Compound & Space group & Theory & Result \\
\hline
In2GaAl5N8 & P3m1 & PBE & lattice constant a 3.242 Å; lattice constant c 21.21 Å \\
MoW$_6$ & C2/m & r²SCAN & lattice constant a 18.20 Å; lattice constant b 4.475 Å; lattice constant c 2.743 Å \\